Simulation summary

crystal; case; functional; remark; ε(+1/0) − E_VBM, GaAs [eV]
H added to a regular As-As bond near the interface of Al2O3 on the As-terminated (001) face of GaAs; top interface Al2O3/GaAs(001) with As termination, no. 1, 1.0 Å on the GaAs side; HISS; "one site in one model; a metastable level in HSE06; includes a wider rearrangement of the stack; the same calculation in HSE06 missed its lab check"; 0.50